DFT results

r²SCAN+rVV10 predicts that Y₆RuTe₂ (yttrium ruthenium telluride) in #189 has an interband contribution to ε2 at 3 eV of 10 and an interband contribution to ε2 at 5 eV of 7.2.
DFT-r2SCAN predicts that CaBiPuO₆ (calcium bismuth plutonium oxide) in #163 has a Pu magnetic moment of 1.18 Bohr magnetons and an O magnetic moment of -0.07 Bohr magnetons.
r²SCAN+U+rVV10 gives FrVCl₃ (francium vanadium chloride) in #194 an enthalpy of formation of -1.96 eV/atom.
r²SCAN+rVV10 gives Rb₂BaNp₂S₇ (rubidium barium neptunium sulfide) in #139 a cell volume per atom of 29.6 A^3/atom.
DFT-r2SCAN gives Sc₃GeN in #63 an interband contribution to ε2 at 0.5 eV of 18, an interband contribution to ε2 at 0.75 eV of 17, an interband contribution to ε2 at 1 eV of 14, an interband contribution to ε2 at 1.25 eV of 11, an interband contribution to ε2 at 1.5 eV of 9.7 and an interband contribution to ε2 at 2 eV of 13.
DFT-r2SCAN predicts that LaRhPdGa2 in P4/nmm has a reflectivity (450 nm) of 48 %, a reflectivity (550 nm) of 56 %, a reflectivity (633 nm) of 59 % and a reflectivity (650 nm) of 59 %.
DFT-r2SCAN predicts that Y₃InN (yttrium indium nitride) in #221 has a reflectivity (450 nm) of 54 %, a reflectivity (550 nm) of 51 %, a reflectivity (633 nm) of 55 % and a reflectivity (650 nm) of 55 %.
DFT-r2SCAN gives MnFe3Si4 in R3 a volume magnetization μ0M of 0.68 T and a spin polarization at EF of -80 %.
r²SCAN+U predicts that CrVMoO₇ (chromium vanadium molybdenum oxide) in #2 has a second-order elastic constant C24 of -0.5 GPa, a second-order elastic constant C25 of -4.1 GPa, a second-order elastic constant C26 of 9.6 GPa, a second-order elastic constant C34 of 5.7 GPa, a second-order elastic constant C35 of -24.5 GPa and a second-order elastic constant C36 of 0.7 GPa.
r²SCAN+U predicts that Pu₃Br₃Cl₄ in #220 has an abs(m_spin) on Pu (SOC) of 5.16 Bohr magnetons and a total spin magnetization with SOC of 16.60 μB per formula unit.
DFT-r2SCAN predicts that TiAgAl₆ intermetallic in #187 has a L* of 85, a CIELAB a* of -1, a b* coordinate in CIELAB colour space of 2 and a chroma in the CIE L*a*b* colour space of 2.
DFT-r2SCAN predicts that Mn₂CrSe₄ (manganese chromium selenide) in #2 has a zz component of the Mn electric-field-gradient tensor in its principal axis system of 1.80 ×10²¹ V/m², an asymmetry parameter η of the Mn EFG tensor of 0.48, a magnitude of the Mn quadrupole coupling constant of 14.4 MHz, a highest NQR transition frequency for Mn of 4.14 MHz, a zz component of the Cr electric-field-gradient tensor in its principal axis system of -0.96 ×10²¹ V/m² and an asymmetry parameter η of the Cr EFG tensor of 0.86.